Calculated properties

| Crystal | System | Theory | Remark | Result |
|---|---|---|---|---|
| polar o-phase (Pca21) HfO₂ (101) film with 12 layers of metal ions and vacuum on both sides | uncapped clean surfaces, c-axis polar | r²SCAN+rVV10 | not checked against measurements; it may have no barrier to the lower form; only metastable | effective coordination number in cation layer 7 (counted from the polarization's positive face) 6.5; effective coordination number in cation layer 8 (counted from the polarization's positive face) 6.5; effective coordination number in cation layer 9 (counted from the polarization's positive face) 6.4; effective coordination number in cation layer 10 (counted from the polarization's positive face) 6.4; effective coordination number in cation layer 11 (counted from the polarization's positive face) 6.1; effective coordination number in cation layer 12 (counted from the polarization's positive face) 4.9 |
| free-standing Hf₀.₅Zr₀.₅O₂ slab (parent phase: monoclinic P21/c, orientation: (110), cation layers: 8) | Hf and Zr occupying alternate planes, -1.5% equibiaxial strain, adsorbate-free | r²SCAN+rVV10 | not checked against measurements | effective coordination number in cation layer 7 (counted from the face with the higher vacuum level) 6.5; effective coordination number in cation layer 8 (counted from the face with the higher vacuum level) 5.4 |